Formula	Symmetry	System	Functional	Remark	Result
Rb₂CuV₂O₁₂P₂	#14	-	DFT-HSE06	-	sizes of the largest moments within atomic spheres (Cu) 0.77 μB
RuRhBaO₆	#149	-	DFT-r2SCAN	-	volume 15 Å³ per atom
CuZn2GaTe4	I-42m	-	r2SCAN+rVV10 shifted to the HSE06 gap	-	refractive index at 589 nm (across c) 3.46; refractive index at 589 nm (along c) 3.38
Eu₆AsO₁₂	#148	-	DFT-r2SCAN	-	states at the Fermi level per eV per atom of its element (Eu 5d) 0.027; states at the Fermi level per eV per atom of its element (Eu 4f) 1.08; states at the Fermi level per eV per atom of its element (As 4s) 0.004; states at the Fermi level per eV per atom of its element (As 4p) 0.006; states at the Fermi level per eV per atom of its element (O 2p) 0.25
BiPd₃Sb	#12	-	DFT-r2SCAN	-	volume 20 Å³ per atom
Pt2Zn3	C2/m	-	DFT-r2SCAN	-	reflectance (450 nm) 48 %; reflectance (550 nm) 53 %; reflectance (633 nm) 55 %; reflectance (650 nm) 56 %
PtMn₃Nb₂	#194	-	DFT-r2SCAN	-	states at Fermi level with spin-orbit coupling 0.69 per eV per atom; cohesive energy with spin-orbit coupling 4.89 eV/atom
LuCs₂P₂S₇	#5	-	r2SCAN+rVV10	-	field gradient Vzz (Lu) -12.8 ×10²¹ V/m²; field gradient's asymmetry (Lu) 0.48; quadrupole coupling size (Lu) 1076 MHz; highest NQR line (Lu) 225 MHz
β-BaZn2As2	I4/mmm	-	DFT-r2SCAN	-	mean Bader charge (Ba) 1.39 e; mean Bader charge (Zn) 0.53 e; mean Bader charge (As) -1.22 e
PF₅	#194	-	r2SCAN+rVV10	-	field gradient Vzz (P) -1.46 ×10²¹ V/m²; field gradient's asymmetry (P) 0.00
Ir₂HfMg	#123	-	DFT-r2SCAN	-	resistivity times mean free path along worst axis 64.5 ×10⁻¹⁶ Ω m²
GaAuTi₆	#200	-	DFT-r2SCAN	-	mean Bader charge (Ti) 0.72 e; mean Bader charge (Au) -2.55 e; mean Bader charge (Ga) -1.75 e
InAuAg₂Sr	#44	-	DFT-r2SCAN	metallic, and in good metals electrons carry most of the heat	bulk over shear modulus 3.91; longitudinal sound speed 3.14 km/s; transverse sound speed 1.37 km/s; mean sound speed 1.55 km/s; Debye temperature 160 K; minimum lattice thermal conductivity 0.39 W/(m K)
ZnHgS₂	#31	-	r2SCAN shifted to the HSE06 gap	-	refractive index at long wavelengths 2.56; electronic permittivity 6.55; refractive index at 589 nm 2.78; birefringence at long wavelengths 0.087; birefringence at 589 nm 0.147; onset of direct absorption at 1 per μm 1.59 eV
In₃ZnLa₄	#123	-	DFT-r2SCAN	-	plasma frequency 3.08 eV; rms Fermi velocity 4.07 ×10⁵ m/s; resistivity times mean free path 26.6 ×10⁻¹⁶ Ω m²; lowest plasma frequency 3.06 eV; highest plasma frequency 3.09 eV; resistivity times mean free path along best axis 26.1 ×10⁻¹⁶ Ω m²
RuPdBaO₆	#149	Mössbauer signal from 99Ru nuclei	DFT-r2SCAN	-	isomer shift against Ru metal (Ru) 0.26 mm/s; quadrupole coupling (Ru) 0.47 mm/s; field gradient Vzz (Ru) 6.12 ×10²¹ V/m²; field gradient's asymmetry (Ru) 0.76
C14H16BrNO4	P21	-	r2SCAN+rVV10	-	field gradient Vzz (N) -4.80 ×10²¹ V/m²; field gradient's asymmetry (N) 0.80; quadrupole coupling size (N) 2.37 MHz; highest NQR line (N) 2.26 MHz; field gradient Vzz (Br) 73.3 ×10²¹ V/m²; field gradient's asymmetry (Br) 0.06
Sb8Te9	R-3m	-	r2SCAN+rVV10	-	reflectance (450 nm) 75 %; reflectance (550 nm) 71 %; reflectance (633 nm) 71 %; reflectance (650 nm) 70 %
PaCuBa₂S₅	#36	-	r2SCAN+rVV10	-	volume 26 Å³ per atom
In₅ScCa₄	#123	-	DFT-r2SCAN	-	mean Bader charge (Ca) 1.30 e; mean Bader charge (Sc) 1.36 e; mean Bader charge (In) -1.32 e
Y₂Ba₃F₁₂	#127	-	DFT-r2SCAN	-	hydrostatic bulk modulus 60.4 GPa
CaMnO2	R-3m	-	r2SCAN+U	-	calculated band gap 3.1 eV
MoCrIr2	Pmm2	-	DFT-r2SCAN	-	mean Bader charge (Mo) 0.90 e; mean Bader charge (Cr) 0.96 e; mean Bader charge (Ir) -0.93 e
FeCu₂OCl₂	#36	-	DFT-HSE06	-	calculated least direct gap 2.51 eV